formula  symmetry  system  method  remark  result  observed
Heusler MnCo₂Ge  -  +3% biaxial strain in the (001) plane, other dimensions held  r2SCAN  -  density of electronic states g(E) within roughly 0.2 eV on either side of the Fermi level 0.388 states/eV per atom; avg. Fermi velocity vF 4.814 10⁵ m/s; degree of spin polarisation around EF 56.47 %; largest local magnetic moment (spin contribution) 3.351 Bohr magnetons; element-resolved orbital moment for the most magnetic element 0.012 Bohr magnetons; elastic strain energy 27.62 meV/atom  unstrained MnCo2Ge (Fm-3m): ordered moment = 3.61 μB (for Mn, spin moment, neutron scattering)
La2FeGaC  P4/mmm  -  optB86b-vdW  -  density of electronic states g(E) within roughly 0.2 eV on either side of the Fermi level 0.690 states/eV per atom; degree of spin polarisation around EF -1.34 %; largest local magnetic moment (spin contribution) 0.870 Bohr magnetons  -
RbPb₂F₅  I4/mmm  -  r²SCAN+rVV10  -  atomic volume 17.6 Å3/atom  -
LaSH  P-6m2  -  PBEsol  without LO-TO splitting  highest Γ-point phonon frequency 1133 cm^-1  -
Bi₃SbSe₂Te₄  Pm  -  BEEF-vdW  -  atomic volume 34.9 Å3/atom  -
Mn4Pt2CuAg  C222  +2% biaxial strain in the (001) plane  HSE06  doubtful: the result may have an error that comes from the set-up or the analysis  net magnetic moment μ 0.02 μB per atom  -
InGa₂NSb₂  Cm  -  r²SCAN+D4  -  density of electronic states g(E) within roughly 0.2 eV on either side of the Fermi level 0.140 states/eV per atom  -
Mo₆AlSi  P4/mmm  -  LDA  -  density of electronic states g(E) within roughly 0.2 eV on either side of the Fermi level 0.863 states/eV per atom  -
Ni2CuIn5  Imm2  at 16 GPa  PBEsol  -  calculated energy band gap 0.00 eV  -
MnFe₆Al₅  Cmmm  -1% biaxial strain in the (001) plane  PBEsol  -  calculated energy band gap 0.00 eV  -
ordered Mg₀.₆Hg₀.₄Se  I-4m2  -  r2SCAN  -  elastic stiffness coefficient c13 44.19 GPa; elastic stiffness coefficient c33 59.26 GPa; elastic stiffness coefficient c44 23.80 GPa; ν_VRH 0.356; longitudinal wave speed cL in a polycrystal 3.692 km s⁻¹; transverse sound velocity vt of the polycrystalline aggregate 1.747 km s⁻¹  -
Mn3Ga  Pm-3m  -  r2SCAN  -  atomic volume 14.1 Å3/atom  -
Mg₃HfTi₂Pd₆  Cmmm  -  PBEsol  -  atomic volume 16.1 Å3/atom  -
In₃Ga₂As₂Sb₃  C2  -  TPSS  -  calculated energy band gap 0.00 eV  -
C2I4O2Pt2  C2/c  +1.6% biaxial strain in the (010) plane  r²SCAN+D3(BJ)  doubtful  electron band mass 1.93 m0  -
CaAg₂S₄  I4₁/a  -  r2SCAN  -  atomic volume 21.3 Å3/atom  -
beta-acetonitrile (C₂H₃N)  Cmc2₁  +4.5% uniaxial strain along [010], other dimensions held  MS0  -  calculated min. direct gap 7.433 eV  -
Na₂ScInCl₆  R3  +1.5% uniaxial strain along [1-100]  PBEsol  -  atomic volume 26.5 Å3/atom  -
Pb₂Cd₂ZnSe₅  Cm  -  MACE-MPA-0 (machine-learned potential)  -  atomic volume 31.7 Å3/atom  -
UIr2Ge2  I4/mmm  -  HSE06  not the ground state  net magnetic moment μ 0.60 μB per atom  -
Cs₂Rb₂AuBr₂Cl  P2/m  -  HSE06  doubtful  electron band mass 0.64 m0  -
Au₄Cu₃  Immm  -  PBEsol  without LO-TO splitting  highest Γ-point phonon frequency 200 cm^-1  -
TaAg  P4/mmm  -  r2SCAN  -  mass density 13.88 g cm⁻³; average nearest-neighbour interatomic distance 2.825 Å; lattice parameter a 2.825 Å; unit-cell parameter c 4.329 Å; average distance from the Ag site to its 12 nearest neighbors 2.905 Å  -
NbZr₂C₂  Immm  -  HSE06  -  formation energy from the elements -0.77 eV per atom  -
Li₂Al₂SiS₆  Cc  on the lattice of Li2Ga2SiS6  r²SCAN+SOC  -  electron band mass 0.42 m0  -
Nb₃Co₄Ge₄  Immm  -  PET-OMat-S (machine-learned potential)  without LO-TO splitting  highest Γ-point phonon frequency 316 cm^-1  -
silver thioarsenate  Pmn2₁  -  MS-B86bl  -  calculated min. direct gap 0.841 eV  -
CsB₃S₅  P1  -3% uniaxial strain along [100]  r2SCAN  -  electron band mass 1.07 m0  -
PbHg₄S₅  I4/mmm  at 1 GPa  HSE06  -  density of electronic states g(E) within roughly 0.2 eV on either side of the Fermi level 0.145 states/eV per atom  -
HfZr2Ru4Ge2Si2  Immm  on the lattice of HfZr2Ni4Ge2Si2  HSE06  -  calculated energy band gap 0.00 eV  -
Ca₂Co₂SiN  Immm  -  r2SCAN  -  formation energy from the elements -0.63 eV per atom  -
Ag2BiGaS4  I-42m  -  r2SCAN  -  directionally averaged hole effective mass (harmonic mean) 0.629 m0  -